Calculated properties

With a mean-field microkinetic model on RPBE//rev-vdW-DF2 (worse than guessing on published processes), we obtain for thermally driven ALD of RuAl on (100)-oriented, Al-terminated RuAl with RuO4 pulsed first, Al(N(CH3)2)3 second and H2 third (doses: 10 Pa for 2 s then 100 Pa for 10 s then 100 Pa for 10 s, with 5 s purges) (remark: this model missed its lab check; saturation is unsure, as dense layers rebuild the surface; no growth of RuAl, with solid Al2O3 favoured; that may be false, as this functional puts deposition too far uphill; the co-reactant alone keeps depositing its own metal; not yet steady) a net Al growth per cycle (300 °C) of -0.028 atoms/nm² and a net Ru growth per cycle (300 °C) of 0.00 atoms/nm².

With a mean-field microkinetic model on optB88-vdW//rev-vdW-DF2 (worse than guessing on published processes), we obtain for thermal ALD of TiAl on Al-terminated γ-TiAl(110) from TiF4, then Al(CH3CH(CH2)CH3)3 (doses: 10 Pa for 2 s then 100 Pa for 10 s, with 5 s purges) (remark: this model missed its lab check; saturation is unsure, as dense layers rebuild the surface; self-limited growth, off the film's composition, with solid TiC favoured; the amount may depend on the film's assumed reach; the outcome rests on a by-product's vapour pressure, which is very unsure) a net Al growth per cycle (300 °C) of 20 atoms/nm² and a net Ti growth per cycle (300 °C) of 6.8 atoms/nm².

Calculations on thermal ALD of CuAl2 on Al-terminated θ-CuAl2(001) from Cu(P(CH3)3)Cp, then AlH(CH3)2 (doses: 10 Pa for 2 s then 100 Pa for 10 s, with 5 s purges) with a mean-field microkinetic model on r2SCAN+rVV10//rev-vdW-DF2 (worse than guessing on published processes) (remark: this model missed its lab check; the precursor already loosens a ligand as it lands; the model has no sink for the precursor's carbon, so any that stays limits growth; saturation is unsure, as dense layers rebuild the surface; the cycles deposit an excess of the co-reactant's metal, off the film's composition, with solid C favoured; the amount may depend on the film's assumed reach; the co-reactant alone keeps depositing its own metal) yield a net Al growth per cycle (200 °C) of 130000 atoms/nm², a net Cu growth per cycle (200 °C) of 15 atoms/nm², a net Al growth per cycle (400 °C) of 4.8e+06 atoms/nm² and a net Cu growth per cycle (400 °C) of 19 atoms/nm².

With a mean-field microkinetic model on RPBE//rev-vdW-DF2 (worse than guessing on published processes), we obtain for the RhAl film grown by thermal ALD from sequential Rh(CH2CHCH2)3 and AlH(CH3)2 exposures, in that order, on Al/Rh-terminated RhAl(110) (doses: 10 Pa for 2 s then 100 Pa for 10 s, with 5 s purges) (remark: this model missed its lab check; the model has no sink for the precursor's carbon, so any that stays limits growth; no growth of RhAl, with solid C favoured; that may be false, as this functional puts deposition too far uphill) a net Al growth per cycle (100 °C) of 0.00 atoms/nm², a net Rh growth per cycle (100 °C) of 0.00 atoms/nm², a net Al growth per cycle (200 °C) of 0.00 atoms/nm² and a net Rh growth per cycle (200 °C) of 0.00 atoms/nm².

Calculations on ABC-type thermal ALD of NiAl on Al/Ni-terminated NiAl(110) (A = Ni(Me-amd)2, B = Al(CH3)3, C = H2) (doses: 10 Pa for 2 s then 100 Pa for 10 s then 100 Pa for 10 s, with 5 s purges, Me-amd: N,N'-dimethylacetamidinate) with a mean-field microkinetic model on optB88-vdW//rev-vdW-DF2 (worse than guessing on published processes) (remark: this model missed its lab check; growth from the precursor alone may be false; the precursor already loosens a ligand as it lands; the model has no sink for the precursor's carbon, so any that stays limits growth; unlimited, CVD-like growth from an endless supply of gas, off the film's composition, with solid C favoured) yield a net Al growth per cycle (200 °C) of 2.3 atoms/nm², a net Ni growth per cycle (200 °C) of 29 atoms/nm², a net Al growth per cycle (300 °C) of 21 atoms/nm², a net Ni growth per cycle (300 °C) of 5300 atoms/nm², a net Al growth per cycle (400 °C) of 780 atoms/nm² and a net Ni growth per cycle (400 °C) of 58000 atoms/nm².

With a mean-field microkinetic model on r2SCAN+rVV10//rev-vdW-DF2 (worse than guessing on published processes), we obtain for thermal ALD of Al3Ti on Al-terminated Al3Ti(110) from TiCpCl3, then AlI3, then H2 (doses: 10 Pa for 2 s then 100 Pa for 10 s then 100 Pa for 10 s, with 5 s purges) (remark: this model missed its lab check; the model has no sink for the precursor's carbon, so any that stays limits growth; no growth of Al3Ti, with solid TiC favoured; that may be false, as this functional puts deposition too far uphill) a net Al growth per cycle (100 °C) of 0.00 atoms/nm², a net Ti growth per cycle (100 °C) of 0.00 atoms/nm², a net Al growth per cycle (300 °C) of 0.00 atoms/nm² and a net Ti growth per cycle (300 °C) of 0.00 atoms/nm².

With a mean-field microkinetic model on optB88-vdW//rev-vdW-DF2 (worse than guessing on published processes), we obtain for thermal ALD of CoAl on Al/Co-terminated CoAl(110) from Co(iPr-amd)2, then Al(CH3)3, then H2 (doses: 10 Pa for 2 s then 100 Pa for 10 s then 100 Pa for 10 s, with 5 s purges, iPr-amd: N,N'-diisopropylacetamidinate) (remark: this model missed its lab check; the precursor already loosens a ligand as it lands; the model has no sink for the precursor's carbon, so any that stays limits growth; no growth of CoAl, with solid AlN favoured; that may be false, as this functional puts deposition too far uphill; not yet steady) a net Al growth per cycle (100 °C) of 0.0070 atoms/nm², a net Co growth per cycle (100 °C) of 0.0070 atoms/nm², a net Al growth per cycle (200 °C) of 0.27 atoms/nm² and a net Co growth per cycle (200 °C) of 0.057 atoms/nm².